DFT results

Within r2SCAN, S on O's site next to Y on Hf's site in monoclinic HfO2 (space group P21/c) (in its lowest form at each charge) (remark: not checked against measurements) is found to have a lowest diagonal component of the elastic dipole tensor in its principal axes, for charge state -1 and a Fermi level at the valence band edge (positive if it swells the crystal) of 3.3 eV, a P$_{2}$ (principal elastic dipole components ordered P$_{1}$ ≤ P$_{2}$ ≤ P$_{3}$, positive = expansive), q = -1, E$_{F}$ = E$_{VBM}$ of 18.3 eV and a highest elastic dipole principal value for the defect with charge -1, Fermi level at the top of the valence band (expansion positive) of 31.2 eV. Within DD-r²SCAN, C on Al's site next to C on O's site in α-Al2O3 (space group R-3c) (in its lowest form at each charge) (remark: not checked against measurements) is found to have a lowest diagonal component of the elastic dipole tensor in its principal axes, for charge state -1 and a Fermi level at the valence band edge (positive if it swells the crystal) of 3.3 eV, a P$_{2}$ (principal elastic dipole components ordered P$_{1}$ ≤ P$_{2}$ ≤ P$_{3}$, positive = expansive), q = -1, E$_{F}$ = E$_{VBM}$ of 4.8 eV and a highest elastic dipole principal value for the defect with charge -1, Fermi level at the top of the valence band (expansion positive) of 8.5 eV.